Computed values

compound & space group & system & theory & energy of formation [eV] \\
\hline
Ca3LaMg4 & #123 & neutral La(Mg) (next to 4 Ca and 4 La), 32-atom cell, chemical potentials of the pure elements & r²SCAN+rVV10 & 0.3 \\